tetragonal LaSeBr (P4/nmm) was studied in r2SCAN+rVV10, where its V/N equals 31.1 Å3/atom. Within DFT (HSE06), tetragonal RbLiMnO2 (I-4m2) (start: HSE06) is found to have a HSE06 band gap before the G0W0 quasiparticle correction of 2.52 eV. Within r2SCAN, monoclinic CuMnInSe3 (Cm) is found to have a formation energy from the elements of -0.67 eV atom⁻¹. Ba3Fe2RhO9 (P63mc) was studied in r2SCANh, where its calculated band gap equals 0.45 eV. Within PBE, Cd3AsI3 (Cmc21) is found to have a formation energy from the elements of -0.45 eV atom⁻¹. monoclinic LiFeF4 (P2/c) was studied in r2SCAN, where its V/N equals 11.8 Å3/atom. Within r2SCAN+rVV10, tetragonal Mn2NiBe (P4/mmm) is found to have a density ρ of 6.58 g/cm^3, an E_coh of 4.11 eV atom⁻¹ and a DOS at EF of 0.45 per eV per atom. Within r2SCAN+U, trigonal FeSb2O6 (P-31m) is found to have a density ρ of 6.13 g/cm^3 and a decomposition energy (negative if stable) of 68 meV per atom. Within a fit to the RPA's screening (on r2SCAN's bands), B2 potassium bromide is found to have a reciprocal screening length of 1.25 Å⁻¹. rhombohedral bismuth telluride (R-3m) was studied in r2SCAN+rVV10, where its formation energy from the elements equals -0.27 eV atom⁻¹. When it is measured, the formation enthalpy is -77.4 kJ/mol, or -0.16 eV/atom (298 K). Within PBE, hexagonal ErTi2B6 (P6/mmm) is found to have a bulk modulus K of 222 GPa. triclinic AgCrF6 (P-1) was studied in r2SCAN+U, where its density ρ equals 4.41 g/cm^3 and its decomposition energy (negative if stable) equals -28 meV per atom. Within HSE06, tetragonal beryllium metaphosphate (I-42d) is found to have a calculated band gap of 8.30 eV. orthorhombic neptunium diselenide (Immm) was studied in r2SCAN+rVV10, where its maximum magnetic moment on an individual atom equals 3.55 Bohr magnetons and its spin polarization ratio at the Fermi energy (absolute value) equals 92 %. Within PBE, GdIr2B2 (Fddd) is found to have a maximum magnetic moment on an individual atom of 6.91 Bohr magnetons, a spontaneous magnetization of 0.00 T, a spin polarization ratio at the Fermi energy (absolute value) of 0.0 % and an energy gain of the FM state over the most stable alternative spin configuration of -1 meV per magnetic atom. rhombohedral BaLa2U2O10 (R-3m) was studied in r2SCAN, where its formation energy from the elements equals -3.55 eV atom⁻¹.